{"formula": "CoSn2", "sg": "#140", "case": "+2.4% [100] uniaxial strain, lateral dimensions fixed", "xc": "PET-OMat-S (machine-learned potential)", "remark": "without LO-TO splitting", "top optical phonon [cm⁻¹]": 206}
{"formula": "BaOsO3", "sg": "Pm-3m", "case": "at 12 GPa", "xc": "CHGNet 0.3.0 (machine-learned potential)", "remark": "without LO-TO splitting", "top optical phonon [cm⁻¹]": 603}
{"formula": "MgCd2SeTe2", "sg": "P3m1", "xc": "LDA", "remark": "without LO-TO splitting", "top optical phonon [cm⁻¹]": 252}
{"formula": "As3BN4", "sg": "#215", "case": "at the lattice parameters of In3BN4", "xc": "SOGGA", "remark": "without LO-TO splitting", "top optical phonon [cm⁻¹]": 708}